First-principles data

We ran r2SCAN meta-GGA on a (110) slab of Pt4AuCu (#123) (7.8 Å film) and found that its calculated band gap Eg is 0.0 eV.
We ran r2SCAN meta-GGA on the (110) surface of TaAu5 (P4/mmm) (4.1 Å film) and found that its vacuum work function is 4.9 eV.
When a Cd dopant on an Ag site (CdAg) in Pd5AgP (#123) (1 in 4) is calculated with r2SCAN meta-GGA, the unit-cell edge length a is 3.932 Å, the c lattice constant is 6.942 Å, the ⟨d⟩ from the doped site to its 12 NNs is 2.840 Å and the atomic volume change ΔΩ/Ω0 is 0.334 %.
When HfZrSi2O8 (#82) is calculated with GGA-PBEsol (remark: doubtful), the electron band mass is 6.39 mₑ.
We ran HSE06 hybrid DFT on Si2GeO6 (#5) and found that its volume is 13 Å3/atom.
When a (001) slab of CuSnBiSe3 (#11) (8.8 Å film) is calculated with r2SCAN meta-GGA, the electron affinity (EA) is 3.8 eV.
When a two-dimensional structure of WSnS4 (#59) (3 layers) is calculated with HISS, the vacuum work function is 6.4 eV.
We ran GGA-PBEsol on a (100) film of ZrAuCu (about 8 Å thick, with Ag for the outermost Au) and found that its DOS near EF (about ±0.2 eV) is 0.700 states/eV per atom.
When Fe6Co5Ni (#164) is calculated with GGA-PBEsol, the volume is 11 Å3/atom.
We ran r2SCAN meta-GGA on a neutral Mo-on-Y antisite (MoY) (site 1 of 2) in Y2SiMoO8 (#5) (24-atom cell, from the pure elements) and found that its energy of formation is 7.0 eV.
We ran PET-OMat-S (machine-learned potential) on a (001) slab of SrPdP (#198) (6.4 Å film) and found that its γ_surf is 0.8 J m-2.
When a P dopant on a Se site (PSe) (next to 3 Cd and 1 Hg) in Cd3HgSe2Te2 (#6) (1 in 8) is calculated with GGA-PBEsol, the energy of substitution is 1.6 eV.
When the (010) surface of VNbO4 (Pbcn) (11.5 Å film) is calculated with r2SCAN meta-GGA, the electron affinity (EA) is 4.7 eV.
When a (11-20)-oriented film of FrZnBi (about 9 Å thick) is calculated with HSE06 hybrid DFT, the calculated Eg (direct) is 1.224 eV.
We ran BEEF-vdW on a (100) slab of Sb5Se5S2 (#12) (19.7 Å film) and found that its DOS near EF (about ±0.2 eV) is 0.319 states/eV per atom.
We ran DFT-LDA on a neutral Ta-on-W antisite (site 3 of 3) in TaW3Se8 (Pmm2) (24-atom cell) and found that its DOS near EF (about ±0.4 eV) is 0.443 states/eV per atom.
We ran r2SCAN+D3(BJ) on a P dopant on a S site (PS) (site 2 of 4) in HfZr3S4Se4 (#1) (1 in 8) and found that its unit-cell edge length a is 3.722 Å, its b is 6.435 Å, its c lattice constant is 12.47 Å, its ⟨d⟩ from the doped site to its 3 NNs is 2.579 Å and its atomic volume change ΔΩ/Ω0 is -1.266 %.
We ran HSE06 hybrid DFT on YbAl2Si2 (#164) and found that its DOS near EF (about ±0.4 eV) is 0.144 states/eV per atom.
When a (010)-oriented film of Y2IrGe (about 8 Å thick (on the ordered crystal's own axes)) is calculated with MVS, the vacuum work function is 3.5 eV.
When a Cl dopant on a N site (ClN) (site 2 of 2) in orthorhombic MgSiN2 (#33) (1 in 16) is calculated with HSE06 hybrid DFT, the unit-cell edge length a is 5.384 Å, the b is 6.556 Å, the c lattice constant is 5.063 Å, the ⟨d⟩ from the doped site to its 2 NNs is 2.283 Å and the atomic volume change ΔΩ/Ω0 is 5.667 %.
We ran HSE06 hybrid DFT on B4P3N (#44) and found that its hole eff. mass (directional harmonic avg.) is 0.340 mₑ.
We ran r2SCAN meta-GGA on a (010) slab of FePt3Ga (#15) (21.7 Å film) and found that its magnetic moment per atom is 0.8 μ_B/atom.
We ran r2SCAN+SOC on a neutral Cr vacancy (VCr) in HfCrAl6 (#123) (32-atom cell) and found that its DOS near EF (about ±0.4 eV) is 0.299 states/eV per atom, its cell spin magnetic moment is 5.487 μB, its maximum site-projected spin moment is 2.787 μB and its largest single-atom μ_orb (magnitude) is 0.006 μB.
When 2H-BaNiO3 (P63/mmc) is calculated with r2SCAN meta-GGA, the G_VRH is 29.24 GPa, the Young's modulus E in the Hill approximation is 79.85 GPa, the elastic stiffness coefficient c11 is 171.9 GPa, the elastic stiffness coefficient c12 is 65.73 GPa, the elastic stiffness coefficient c13 is 37.21 GPa and the elastic stiffness coefficient c33 is 275.0 GPa.